CdZnCaBa [No. 216] by DFT (PBEsol) → formation energy -0.2 eV per atom
Al<sub>4</sub>GaRhSc [No. 123] by revTPSS → formation energy -0.6 eV per atom
Cu<sub>4</sub>Nb [No. 87] by AM05 → formation energy 0.1 eV per atom
SnAu<sub>2</sub>Ni<sub>2</sub>Ag [No. 44] by DFT (PBEsol) → formation energy 0.1 eV per atom
Nb2W2TiC5 [P3m1] by WC (remark: doubtful: it includes the strain energy of another functional's geometry) → formation energy -0.2 eV per atom
MgSrBaAs<sub>2</sub> [No. 8] by DFT (r2SCAN) → formation energy -1.3 eV per atom
Li3Cr2MoO6 [C2/m] by RPA@r2SCAN → formation energy -2.2 eV per atom
ZnIr<sub>2</sub>Zr [No. 123] by DFT (PBEsol) → formation energy -0.7 eV per atom
Ni3Pb [P63/mmc] by DFT (PBEsol) → formation energy 0.1 eV per atom
Rh2CdIn [P4/mmm] by PET-OMat-S (machine-learned potential) → formation energy -0.3 eV per atom
Cd<sub>2</sub>PAt [No. 122] by SCAN → formation energy -0.4 eV per atom
Al<sub>3</sub>InSc<sub>2</sub>N<sub>6</sub> [No. 6] by DFT (r2SCAN) → formation energy -1.3 eV per atom
PdFe<sub>3</sub>C [No. 221] by RPA@PBEsol (remark: doubtful: it includes the strain energy of another functional's geometry) → formation energy 0.0 eV per atom
TiMoCN [P4mm] by DFT (r2SCAN) → formation energy -0.8 eV per atom
Pb<sub>3</sub>ZnS<sub>4</sub> [No. 12] by DFT (r2SCAN) (remark: doubtful: it relaxed to a cell whose proportions differ from the given one's by over 8%) → formation energy -0.7 eV per atom
CaZnGa3 [I-4m2] by WC → formation energy -0.4 eV per atom